{"formula": "B2 NiMn", "sg": "Pm-3m", "xc": "DFT (PBEsol)", "electronic density of states near the Fermi level (within about 0.2 eV) [states/eV per atom]": 0.769, "average electron speed at the Fermi level [10⁵ m/s]": 3.413, "spin polarisation in the vicinity of the Fermi level [%]": -64.66, "arithmetic mean of the Voigt and Reuss shear moduli [GPa]": 45.05, "VRH Young's modulus [GPa]": 124.4, "max. atomic spin moment m_s [Bohr magnetons]": 3.429}
{"formula": "La1 O2 S1 Ti1", "sg": "P4/mmm", "case": "under an applied pressure of 2 GPa", "xc": "DFT (PBE)", "calculated energy band gap [eV]": 0.00}
{"formula": "tungsten triselenide (WSe3)", "sg": "Pm-3m", "xc": "DFT (PBE)", "volume [A^3/atom]": 30.2}
{"formula": "anatase TiO2", "sg": "I41/amd", "case": "-2% biaxial strain in the (100) plane", "xc": "Buckingham (force field)", "total energy per atom referenced to zero strain [meV/atom]": 12.07, "average in-plane stress (σ_xx + σ_yy)/2 (tensile > 0) [GPa]": -8.977}
{"formula": "Li1 P1 Te4 Zn1", "sg": "I-4", "xc": "PET-MAD-S 1.6 (machine-learned potential)", "remark": "without LO-TO splitting", "highest optical phonon frequency at Γ [cm⁻¹]": 348}
{"formula": "ordered Co2Si0.75Ge0.25", "sg": "Pm", "case": "NSP calculation", "xc": "DFT (PBE)", "volume [A^3/atom]": 10.8}
{"formula": "Hf1 S4 Sn1", "sg": "P2/m", "xc": "DFT (LDA)", "calculated energy band gap [eV]": 0.00}
{"formula": "C15 LaNi2", "case": "(001) plane strained biaxially by -1.5%", "xc": "DFT (PBEsol)", "electronic density of states near the Fermi level (within about 0.2 eV) [states/eV per atom]": 0.586, "total energy per atom referenced to zero strain [meV/atom]": 2.893, "average in-plane stress (σ_xx + σ_yy)/2 (tensile > 0) [GPa]": -2.080}